Calculated properties

GGA-PBE predicts that a 2D sheet of GeSb2Te4 (biaxial in-plane strain ε = +1.5%) has a ΔE vs. the undeformed cell of 2.907 meV/atom and an average in-plane stress (tensile positive) of 1.515 N/m.
r²SCAN predicts that monoclinic SnGeSi4 (Cm) (+0.8% [100] uniaxial strain) has a ΔE vs. the undeformed cell of 0.760 meV/atom and a uniaxial stress σ (positive in tension) of 1.288 GPa.
PET-MAD-S 1.6 (machine-learned potential) gives a 2D sheet of ordered BiSbSe0.5Te2.5 (uniaxial ε = +1.5% along the shortest lattice translation) a ΔE vs. the undeformed cell of 1.048 meV/atom and a uniaxial membrane stress (negative in compression) of 0.697 N/m.
PET-OMat-S (machine-learned potential) predicts that HfVMn (Imma) (+2% uniaxial strain along [001]) has a ΔE vs. the undeformed cell of 2.005 meV/atom and a uniaxial stress σ (positive in tension) of 2.148 GPa.
GGA-PBEsol predicts that a sheet of HfMoS4 (+0.75% biaxial strain in its plane) has a ΔE vs. the undeformed cell of 1.333 meV/atom and an average in-plane stress (tensile positive) of 1.011 N/m.
GGA-PBEsol predicts that Ba2ZnMoO6 (Fm-3m) (-1.5% biaxial strain in the (001) plane) has a ΔE vs. the undeformed cell of 3.793 meV/atom and a ⟨σ∥⟩ (tension positive) of -3.070 GPa.
PET-OMat-S (machine-learned potential) predicts that hexagonal RuPt (P-6m2) (biaxial ε∥ = +1.5%, (11-20) plane) has a ΔE vs. the undeformed cell of 8.264 meV/atom and a ⟨σ∥⟩ (tension positive) of 6.052 GPa.
GGA-PBE predicts that monoclinic ordered Sn0.125Ge0.125Si0.75 (Cm) (biaxial ε∥ = +1.6%, (010) plane) has a ΔE vs. the undeformed cell of 5.956 meV/atom and a ⟨σ∥⟩ (tension positive) of 2.635 GPa.
MACE-MPA-0 (machine-learned potential) gives trigonal ordered Ta0.5Nb1.5VN3 (P3m1) (biaxial ε∥ = +0.75%, (0001) plane) a ΔE vs. the undeformed cell of 2.313 meV/atom and a ⟨σ∥⟩ (tension positive) of 4.749 GPa.
MACE-MPA-0 (machine-learned potential) gives IrPtGe2 (Pmc21) (-3.6% biaxial strain in the (010) plane, other dimensions held) a ΔE vs. the undeformed cell of 61.06 meV/atom and a ⟨σ∥⟩ (tension positive) of -18.84 GPa.
PET-OMAD-S (machine-learned potential) predicts that 2H-Si0.5Ge0.5 (-4.5% [11-20] uniaxial strain) has a ΔE vs. the undeformed cell of 18.40 meV/atom and a uniaxial stress σ (positive in tension) of -6.234 GPa.
MACE-MPA-0 (machine-learned potential) predicts that tetragonal BaSr2Ru3O9 (P4/mmm) (biaxial ε∥ = -1%, (100) plane) has a ΔE vs. the undeformed cell of 1.755 meV/atom and a ⟨σ∥⟩ (tension positive) of -2.213 GPa.
PET-OMat-S (machine-learned potential) gives trigonal LiNbO3 (biaxial ε∥ = +3%, (11-20) plane) a ΔE vs. the undeformed cell of 12.00 meV/atom and a ⟨σ∥⟩ (tension positive) of 5.578 GPa.
GGA-PBEsol gives monoclinic LaScBr4Cl2 (Pm) (-0.75% [001] uniaxial strain) a ΔE vs. the undeformed cell of 0.046 meV/atom and a uniaxial stress σ (positive in tension) of -0.071 GPa.
GFN1-xTB (tight binding) gives orthorhombic AgCuHgI4 (P222) (biaxial ε∥ = +0.8%, (100) plane) a ΔE vs. the undeformed cell of 0.343 meV/atom and a ⟨σ∥⟩ (tension positive) of 0.187 GPa.
SevenNet-0+D3(BJ) (machine-learned potential) gives TiSnS4 (P3m1) (-0.75% uniaxial strain along [11-20]) a ΔE vs. the undeformed cell of 0.363 meV/atom and a uniaxial stress σ (positive in tension) of -0.763 GPa.
PET-MAD-S 1.6 (machine-learned potential) predicts that MgZn4S3Se2 (R3m) (-1.2% uniaxial strain along [1-100]) has a ΔE vs. the undeformed cell of 0.797 meV/atom and a uniaxial stress σ (positive in tension) of -0.975 GPa.
GGA-PBEsol predicts that hcp Mg (P63/mmc) (+2.25% [11-20] uniaxial strain) (remark: doubtful) has a ΔE vs. the undeformed cell of -0.914 meV/atom.
RPBE+D3 gives zinc-blende ZnSe (F-43m) (biaxial ε∥ = -1%, (001) plane) a ΔE vs. the undeformed cell of 1.182 meV/atom and a ⟨σ∥⟩ (tension positive) of -0.702 GPa.
BLYP gives tetragonal perovskite BaTiO3 (biaxial ε∥ = -1%, (110) plane) (remark: doubtful: it relaxed to a cell whose proportions differ from the given one's by over 8%) a ΔE vs. the undeformed cell of 2.080 meV/atom and a ⟨σ∥⟩ (tension positive) of -2.021 GPa.
GGA-PBEsol predicts that a sheet of HfO2 (-1.2% biaxial strain in its plane) has a ΔE vs. the undeformed cell of 5.738 meV/atom and an average in-plane stress (tensile positive) of -2.608 N/m.
CHGNet 0.3.0 (machine-learned potential) predicts that trigonal MgCdZnO3 (P3m1) (under uniaxial strain of +1.5% in the [1-100] direction, other dimensions fixed) has a ΔE vs. the undeformed cell of 1.334 meV/atom and a uniaxial stress σ (positive in tension) of 2.734 GPa.
PET-MAD-S 1.6 (machine-learned potential) predicts that a 2D sheet of SnZrS2Te2 (biaxial in-plane strain ε = -0.75%) has a ΔE vs. the undeformed cell of 1.049 meV/atom and an average in-plane stress (tensile positive) of -0.522 N/m.
GGA-PBEsol gives tetragonal ordered CsSn0.5Ge0.5I3 (P4/m) (-3% [100] uniaxial strain) a ΔE vs. the undeformed cell of 2.270 meV/atom and a uniaxial stress σ (positive in tension) of -0.553 GPa.